Computed values

We ran v2-sregTM on MnAl2 [P4/mmm] (on the lattice of MnGa2) and found that its density of states within about 0.2 eV of the Fermi energy is 0.458 states/eV per atom, its Fermi velocity averaged over the Fermi surface is 4.612 10⁵ m/s, its spin polarization around the Fermi energy is -18.35 % and its largest local spin magnetic moment μ_spin is 1.762 μB.
We ran BLYP on rhombohedral CdSnAsSb [R3m] (+4.5% strain applied along the [0001] axis) and found that its density of states within about 0.2 eV of the Fermi energy is 0.104 states/eV per atom, its strain energy is 9.342 meV/atom and its stress along the uniaxial loading direction (positive for tension) is 1.721 GPa.